r2SCAN+U run on rhombohedral NiSiF6 (#148) finished: magnetic moment per atom = 0.25 μB/atom
r2SCAN+U run on orthorhombic SnMnSb2O8 (#65) finished: magnetic moment per atom = 0.00 μB/atom